Relaxed structures from a DFT study of Ni on Ga's site at the Ga core of the 30° Shockley partial in GaP (F-43m)

They can include metastable forms and reference structures, such as a clean host or a free molecule. Learned potentials proposed many of the starting structures, and made any amorphous part.

The defect in the dipole's cell (Ga287NiP288, charge -1), relaxed in r2SCAN:
576
Lattice="20.6184 -18.908 0.9328 19.5518 18.908 -0.8187 0 0 15.4207" pbc="T T T"
P 12.014 9.043 -0.344
Ga 27.624 9.828 -0.275
P 16.536 5.897 -0.172
Ga 25.451 6.666 -0.183
P 18.74 9.035 -0.158
P 25.414 9.027 -0.198
Ga 14.259 9.827 -0.227
Ga 20.968 9.815 -0.151
P 14.28 12.19 -0.209
P 21.08 2.742 -0.054
Ga 16.603 3.541 -0.105
Ga 23.302 3.525 -0.072
P 23.23 5.885 -0.135
Ga 18.769 6.676 -0.139
P 20.967 12.175 -0.124
Ga 16.52 12.977 -0.136
Ga 23.187 12.958 -0.148
P 16.58 15.336 -0.059
P 23.208 15.318 -0.08
Ga 18.821 16.133 -0.031
P 12.473 -0.44 0.141
P 18.975 -0.397 0.071
P 25.783 -0.386 0.098
Ga 14.63 0.398 0.056
Ga 21.194 0.383 0.061
Ga 28.067 0.406 0.098
Ga 12.493 -2.807 0.276
Ga 25.853 -2.744 0.257
P 28.166 -6.676 0.393
Ga 10.315 -6.058 0.448
P 30.428 -3.455 0.408
Ga 30.402 -5.827 0.484
P 10.345 -3.742 0.453
P 8.069 -6.737 0.568
Ga 5.859 -2.791 0.683
Ga 32.705 -2.661 0.765
P 5.902 -0.413 0.818
Ga 3.751 0.422 0.92
P 39.628 -0.407 1.047
P 32.716 -0.334 1.064
Ga 37.416 0.39 1.096
P 4.055 2.771 1.147
Ga 6.324 3.541 1.215
P 6.383 5.902 1.317
Ga 33.15 3.646 1.435
P 33.217 5.99 1.473
Ga 8.637 6.662 1.5
P 9.212 -0.6 1.612
P 10.987 2.697 1.625
Ga 28.77 6.729 1.614
P 28.745 9.078 1.631
Ga 10.893 9.861 1.559
P 31.029 2.785 1.715
Ga 13.216 3.531 1.735
P 13.163 5.892 1.66
P 26.569 5.898 1.734
Ga 15.403 6.68 1.74
P 15.385 9.041 1.714
Ga 24.304 9.809 1.738
P 17.73 2.748 1.847
Ga 26.635 3.53 1.8
P 19.889 5.888 1.798
Ga 22.116 6.668 1.791
P 22.082 9.028 1.774
Ga 17.621 9.824 1.767
P 17.633 12.185 1.793
P 24.294 12.168 1.762
Ga 19.863 12.97 1.814
P 24.419 2.743 1.858
Ga 19.957 3.529 1.859
P 19.912 15.331 1.889
Ga 22.138 16.129 1.875
P 15.655 -0.397 2.036
P 22.336 -0.403 1.986
Ga 11.304 0.374 1.994
Ga 17.869 0.393 1.998
Ga 24.556 0.381 1.96
P 18.011 -16.145 2.104
Ga 20.227 -15.347 2.076
P 20.24 -3.54 2.112
Ga 15.78 -2.756 2.134
Ga 22.467 -2.759 2.118
P 29.153 -0.356 2.133
Ni 31.04 0.638 2.122
P 20.295 -12.984 2.157
Ga 15.874 -12.164 2.215
Ga 22.523 -12.199 2.17
P 15.876 -9.809 2.242
P 22.548 -9.837 2.201
Ga 24.783 -9.054 2.246
Ga 18.094 -9.034 2.2
P 18.072 -6.677 2.187
P 24.779 -6.693 2.225
Ga 20.295 -5.898 2.173
P 13.574 -3.558 2.221
P 26.99 -3.539 2.214
Ga 13.613 -5.918 2.261
Ga 27.016 -5.895 2.294
Ga 9.188 -2.889 2.305
Ga 29.233 -2.689 2.282
P 29.278 -9.868 2.393
Ga 11.42 -9.072 2.368
P 11.404 -6.72 2.396
P 31.527 -6.672 2.444
Ga 6.957 -5.962 2.509
Ga 33.774 -5.896 2.634
P 6.973 -3.609 2.557
Ga 7.209 0.391 2.625
P 33.818 -3.537 2.694
Ga 36.071 -2.757 2.798
P 2.723 -0.409 2.853
Ga 0.52 0.401 2.902
P 36.23 -0.391 2.97
Ga 33.989 0.407 2.96
P 7.498 2.709 3.13
P 34.256 2.774 3.297
Ga 32.095 6.733 3.417
Ga 9.779 3.445 3.477
Ga 29.892 3.716 3.516
P 9.775 5.834 3.46
P 29.856 6.042 3.549
P 12.015 9.042 3.513
Ga 12.014 6.665 3.563
Ga 14.256 9.835 3.628
Ga 27.636 9.832 3.579
P 14.271 12.203 3.643
P 14.354 2.743 3.706
P 27.733 2.755 3.721
P 16.531 5.889 3.684
P 23.236 5.888 3.717
Ga 18.766 6.672 3.717
Ga 25.456 6.678 3.664
P 18.742 9.033 3.696
P 25.42 9.038 3.656
Ga 20.972 9.817 3.705
P 20.979 12.18 3.73
Ga 16.512 12.983 3.717
Ga 23.204 12.967 3.706
P 21.082 2.744 3.797
Ga 16.594 3.53 3.755
Ga 23.3 3.526 3.776
P 16.56 15.345 3.792
P 23.254 15.333 3.772
Ga 18.799 16.135 3.823
P 19.011 -0.4 3.918
P 25.585 -0.417 3.937
Ga 14.479 0.393 3.934
Ga 21.221 0.386 3.904
Ga 27.775 0.359 3.868
P 21.328 -16.14 3.999
Ga 16.902 -15.346 4.047
Ga 23.565 -15.343 4.015
Ga 19.119 -2.758 4.031
P 12.233 -0.416 4.039
P 16.964 -12.978 4.124
P 23.637 -12.983 4.101
Ga 19.181 -12.193 4.093
P 19.199 -9.83 4.125
Ga 21.426 -9.049 4.125
P 21.41 -6.689 4.11
Ga 16.955 -5.902 4.116
Ga 23.642 -5.911 4.137
P 23.588 -3.554 4.07
P 16.904 -3.544 4.059
Ga 12.441 -2.77 4.136
Ga 25.821 -2.765 4.101
Ga 25.879 -12.203 4.167
P 25.912 -9.838 4.188
Ga 14.76 -9.045 4.181
P 14.74 -6.69 4.174
P 28.166 -6.678 4.248
P 12.547 -9.832 4.266
Ga 28.156 -9.05 4.295
Ga 10.26 -5.9 4.313
Ga 30.41 -5.852 4.344
P 10.221 -3.507 4.324
P 30.431 -3.482 4.259
P 8.062 -6.719 4.424
Ga 5.933 -2.791 4.532
Ga 30.845 0.664 4.531
Ga 32.696 -2.718 4.615
P 6.182 -0.423 4.628
Ga 3.932 0.395 4.741
P 32.924 -0.371 4.924
P 39.535 -0.402 4.902
Ga 37.315 0.4 4.939
P 4.087 2.757 4.993
Ga 6.344 3.53 5.055
Ga 33.166 3.603 5.239
P 6.393 5.896 5.161
P 33.199 5.956 5.323
Ga 8.642 6.661 5.348
P 30.961 2.873 5.402
Ga 10.895 9.857 5.417
P 10.946 2.673 5.505
P 13.153 5.875 5.52
Ga 28.756 6.742 5.499
P 28.741 9.088 5.502
Ga 13.198 3.507 5.601
Ga 26.614 3.542 5.625
P 26.558 5.907 5.592
Ga 15.396 6.67 5.595
Ga 22.118 6.666 5.644
P 15.383 9.035 5.565
P 22.081 9.025 5.629
Ga 17.621 9.82 5.618
Ga 24.303 9.804 5.595
P 17.634 12.183 5.639
P 24.29 12.162 5.623
P 17.735 2.747 5.699
P 24.403 2.745 5.715
Ga 19.961 3.528 5.714
P 19.892 5.887 5.652
Ga 19.866 12.97 5.662
P 19.917 15.333 5.728
Ga 22.144 16.134 5.713
P 15.676 -0.403 5.835
P 29.036 -0.343 5.772
Ga 17.884 0.391 5.821
Ga 24.501 0.384 5.849
Ga 20.214 -15.346 5.935
P 22.298 -0.408 5.865
P 17.99 -16.143 5.962
P 20.288 -12.983 6.013
Ga 22.517 -12.193 6.027
P 18.064 -6.685 6.048
Ga 20.288 -5.905 6.033
P 13.577 -3.563 6.044
P 20.231 -3.546 5.974
Ga 15.782 -2.761 5.974
Ga 22.456 -2.765 5.979
Ga 11.178 0.366 6.045
Ga 15.86 -12.182 6.065
P 15.866 -9.823 6.1
P 22.548 -9.831 6.057
Ga 18.086 -9.044 6.058
Ga 24.785 -9.049 6.104
P 24.783 -6.686 6.079
Ga 13.617 -5.922 6.102
Ga 27.023 -5.889 6.149
P 26.992 -3.525 6.063
Ga 29.231 -2.679 6.096
P 29.28 -9.869 6.246
Ga 11.418 -9.074 6.194
P 11.407 -6.724 6.19
P 31.529 -6.676 6.306
Ga 6.951 -5.973 6.377
Ga 9.158 -2.887 6.374
Ga 33.773 -5.891 6.496
P 6.95 -3.625 6.452
P 33.807 -3.523 6.572
P 2.746 -0.401 6.635
Ga 36.067 -2.756 6.661
Ga 0.533 0.402 6.695
Ga 7.081 0.408 6.679
P 36.192 -0.387 6.864
Ga 33.956 0.437 6.945
P 7.461 2.737 7.007
P 9.156 -0.595 7.059
P 34.211 2.792 7.165
Ga 9.756 3.465 7.346
P 9.767 5.846 7.317
Ga 32.087 6.722 7.272
Ga 29.892 3.575 7.382
P 29.873 5.942 7.39
Ga 12.012 6.666 7.419
P 12.016 9.041 7.369
Ga 27.623 9.83 7.442
P 16.539 5.895 7.538
Ga 25.447 6.668 7.528
P 25.413 9.028 7.516
Ga 14.259 9.831 7.479
P 14.28 12.197 7.492
P 14.379 2.742 7.56
P 27.705 2.772 7.564
Ga 16.606 3.539 7.607
Ga 23.297 3.525 7.639
P 23.228 5.885 7.578
Ga 18.772 6.674 7.572
P 18.741 9.034 7.551
Ga 20.97 9.813 7.56
P 20.967 12.175 7.585
Ga 16.522 12.978 7.568
Ga 23.189 12.957 7.562
P 16.58 15.339 7.637
P 23.208 15.318 7.628
Ga 27.877 0.42 7.664
P 21.077 2.741 7.659
Ga 18.821 16.136 7.672
P 21.335 -16.141 7.842
P 18.969 -0.4 7.786
P 25.664 -0.396 7.762
Ga 14.633 0.398 7.769
Ga 21.186 0.382 7.778
Ga 16.884 -15.349 7.904
Ga 23.573 -15.346 7.857
P 23.641 -12.985 7.947
Ga 19.175 -12.198 7.949
P 16.886 -3.543 7.917
P 23.597 -3.546 7.923
Ga 19.105 -2.758 7.889
P 12.475 -0.44 7.853
P 16.953 -12.983 7.98
Ga 25.885 -12.211 8.015
P 19.199 -9.834 7.98
P 25.915 -9.843 8.041
Ga 14.746 -9.05 8.037
Ga 21.426 -9.049 7.982
P 14.722 -6.689 8.032
P 21.415 -6.689 7.966
Ga 16.942 -5.903 7.973
Ga 23.647 -5.906 7.991
Ga 12.494 -2.807 7.988
Ga 25.831 -2.751 7.954
P 12.525 -9.825 8.12
Ga 28.158 -9.052 8.148
P 28.167 -6.675 8.104
P 30.419 -3.453 8.107
Ga 10.315 -6.058 8.162
Ga 30.406 -5.837 8.194
P 10.346 -3.742 8.166
P 8.069 -6.736 8.283
Ga 5.86 -2.792 8.393
Ga 32.687 -2.696 8.509
P 5.901 -0.413 8.524
Ga 3.749 0.422 8.623
P 39.611 -0.402 8.737
Ga 37.395 0.398 8.774
P 32.845 -0.348 8.888
P 4.056 2.771 8.856
Ga 6.325 3.541 8.924
P 6.383 5.903 9.027
Ga 33.157 3.6 9.139
P 33.197 5.952 9.182
Ga 8.638 6.662 9.21
P 9.211 -0.6 9.323
P 10.987 2.697 9.335
P 30.948 2.883 9.329
Ga 28.768 6.718 9.331
P 28.746 9.069 9.346
Ga 10.894 9.86 9.27
Ga 13.217 3.53 9.446
P 13.164 5.891 9.371
P 26.566 5.897 9.449
Ga 15.404 6.678 9.448
P 15.387 9.039 9.419
Ga 26.628 3.532 9.516
P 19.891 5.888 9.511
Ga 22.118 6.666 9.507
P 22.082 9.027 9.487
Ga 17.622 9.823 9.474
Ga 24.305 9.807 9.453
P 17.634 12.185 9.498
P 24.294 12.167 9.474
Ga 19.864 12.971 9.521
P 28.882 -0.395 9.639
P 17.733 2.747 9.561
P 24.416 2.742 9.573
Ga 19.961 3.528 9.577
P 19.912 15.333 9.593
Ga 22.138 16.13 9.582
P 22.333 -0.405 9.707
Ga 11.304 0.374 9.705
Ga 17.874 0.392 9.717
Ga 24.55 0.383 9.686
P 17.997 -16.143 9.807
Ga 20.221 -15.348 9.782
P 20.237 -3.544 9.824
Ga 15.781 -2.757 9.847
Ga 22.464 -2.762 9.833
P 15.658 -0.398 9.751
P 20.29 -12.985 9.866
Ga 15.859 -12.185 9.924
Ga 22.521 -12.2 9.88
P 22.547 -9.837 9.911
Ga 18.086 -9.045 9.911
P 18.067 -6.685 9.898
P 24.778 -6.692 9.934
Ga 20.291 -5.903 9.885
P 13.574 -3.56 9.933
P 26.976 -3.54 9.922
P 15.866 -9.826 9.952
Ga 24.783 -9.054 9.957
Ga 13.612 -5.921 9.973
Ga 27.015 -5.899 10.006
Ga 9.187 -2.889 10.016
Ga 29.211 -2.714 9.967
Ga 30.941 0.623 9.966
P 29.279 -9.867 10.104
Ga 11.42 -9.078 10.081
P 11.405 -6.725 10.108
P 31.532 -6.67 10.155
Ga 6.956 -5.962 10.224
Ga 33.784 -5.908 10.347
P 6.971 -3.609 10.269
Ga 7.206 0.391 10.335
P 33.835 -3.548 10.415
Ga 36.098 -2.775 10.511
P 2.721 -0.408 10.553
Ga 0.518 0.403 10.598
P 36.334 -0.417 10.7
Ga 34.14 0.363 10.783
P 7.497 2.709 10.84
P 34.247 2.753 11.02
Ga 32.101 6.716 11.137
Ga 9.778 3.445 11.187
P 9.774 5.833 11.17
P 12.015 9.041 11.223
Ga 29.903 3.684 11.29
P 29.865 6.011 11.263
Ga 12.013 6.664 11.273
Ga 14.259 9.825 11.334
Ga 27.639 9.823 11.295
P 14.354 2.742 11.417
P 27.742 2.75 11.438
P 16.531 5.89 11.394
P 23.241 5.885 11.434
Ga 18.765 6.673 11.428
Ga 25.463 6.67 11.388
P 18.74 9.035 11.406
P 25.422 9.032 11.371
Ga 20.97 9.818 11.415
P 14.279 12.187 11.351
P 20.976 12.182 11.44
Ga 16.518 12.972 11.429
Ga 23.201 12.969 11.416
P 21.093 2.743 11.516
Ga 16.594 3.531 11.466
Ga 23.314 3.522 11.502
P 16.574 15.332 11.508
P 23.251 15.335 11.481
Ga 18.809 16.13 11.534
P 19.024 -0.399 11.638
Ga 14.478 0.392 11.646
Ga 21.241 0.386 11.635
Ga 27.83 0.367 11.608
P 21.325 -16.138 11.704
Ga 23.563 -15.342 11.722
Ga 19.122 -2.757 11.745
P 12.232 -0.417 11.749
P 25.628 -0.408 11.654
Ga 16.898 -15.351 11.759
P 16.96 -12.984 11.835
P 23.638 -12.982 11.81
Ga 19.179 -12.196 11.803
P 19.198 -9.832 11.835
Ga 21.426 -9.049 11.836
P 21.412 -6.688 11.821
Ga 16.955 -5.905 11.827
Ga 23.645 -5.908 11.848
P 16.906 -3.546 11.77
P 23.595 -3.549 11.782
Ga 12.44 -2.771 11.847
Ga 25.83 -2.76 11.823
Ga 25.88 -12.201 11.877
P 25.915 -9.834 11.898
Ga 14.759 -9.051 11.893
P 14.739 -6.695 11.884
P 12.548 -9.846 11.977
Ga 28.159 -9.045 12.005
P 28.173 -6.669 11.958
Ga 10.259 -5.902 12.023
Ga 30.416 -5.832 12.048
P 10.22 -3.509 12.034
P 30.443 -3.447 11.961
P 8.062 -6.725 12.137
Ga 5.929 -2.789 12.242
P 6.177 -0.421 12.337
Ga 32.74 -2.734 12.356
Ga 3.926 0.396 12.449
Ga 31.036 0.613 12.454
P 39.579 -0.408 12.617
P 33.097 -0.419 12.739
Ga 37.379 0.399 12.677
P 4.084 2.758 12.701
Ga 6.342 3.53 12.764
P 6.392 5.896 12.87
Ga 33.197 3.595 12.991
P 33.212 5.951 13.043
Ga 8.641 6.662 13.058
Ga 10.893 9.863 13.124
P 10.944 2.673 13.215
P 31.004 2.858 13.169
P 13.151 5.875 13.23
Ga 28.776 6.714 13.228
P 28.749 9.067 13.213
Ga 13.196 3.508 13.311
P 26.573 5.89 13.312
Ga 15.395 6.67 13.305
P 15.382 9.033 13.277
P 22.08 9.027 13.339
Ga 17.619 9.819 13.33
Ga 24.302 9.804 13.305
P 24.288 12.162 13.333
P 17.736 2.748 13.41
P 24.433 2.74 13.44
Ga 19.962 3.53 13.426
Ga 26.653 3.521 13.376
P 19.891 5.889 13.362
Ga 22.117 6.667 13.356
P 17.634 12.181 13.356
Ga 19.865 12.97 13.375
P 19.917 15.332 13.444
Ga 22.143 16.135 13.426
P 15.676 -0.403 13.544
P 29.109 -0.339 13.509
Ga 17.884 0.393 13.531
Ga 20.216 -15.343 13.644
P 22.351 -0.401 13.59
Ga 24.579 0.381 13.598
P 17.995 -16.139 13.674
P 20.291 -12.98 13.723
Ga 22.52 -12.19 13.737
Ga 20.294 -5.9 13.744
P 20.24 -3.54 13.686
Ga 15.782 -2.761 13.685
Ga 22.468 -2.759 13.694
Ga 15.868 -12.181 13.782
P 15.871 -9.822 13.812
P 22.551 -9.828 13.766
Ga 18.09 -9.041 13.769
Ga 24.788 -9.045 13.814
P 18.069 -6.681 13.758
P 24.788 -6.681 13.789
Ga 13.617 -5.923 13.812
P 13.577 -3.564 13.753
P 27.007 -3.519 13.777
Ga 29.255 -2.682 13.83
Ga 11.175 0.365 13.754
Ga 11.42 -9.077 13.903
P 11.407 -6.727 13.898
Ga 27.029 -5.882 13.86
P 29.28 -9.868 13.956
P 31.528 -6.669 14.014
Ga 6.95 -5.973 14.086
Ga 9.156 -2.886 14.083
Ga 33.783 -5.915 14.206
P 6.947 -3.624 14.161
P 33.832 -3.566 14.288
Ga 36.083 -2.767 14.377
P 2.755 -0.401 14.352
Ga 0.546 0.402 14.42
Ga 7.077 0.409 14.389
P 36.284 -0.405 14.592
Ga 34.07 0.399 14.747
P 7.459 2.737 14.717
P 9.154 -0.594 14.769
P 34.242 2.783 14.907
P 9.765 5.846 15.027
Ga 32.095 6.734 14.99
Ga 9.754 3.465 15.056
P 29.898 5.92 15.122
Ga 12.01 6.668 15.128
Ga 29.978 3.538 15.201
P 14.377 2.743 15.269
P 27.768 2.753 15.309
P 21.336 -16.14 15.553
Ga 16.895 -15.344 15.626
Ga 23.573 -15.345 15.567
P 16.888 -3.539 15.626
P 23.614 -3.537 15.635
Ga 19.108 -2.755 15.598
P 16.966 -12.976 15.695
P 23.641 -12.985 15.658
Ga 19.183 -12.192 15.661
Ga 25.885 -12.211 15.726
P 19.205 -9.828 15.691
Ga 14.75 -9.044 15.748
Ga 21.431 -9.044 15.692
P 14.725 -6.684 15.741
P 21.422 -6.682 15.676
Ga 16.945 -5.899 15.683
Ga 23.656 -5.898 15.703
P 12.529 -9.816 15.829
P 25.915 -9.843 15.751
Ga 28.157 -9.051 15.859
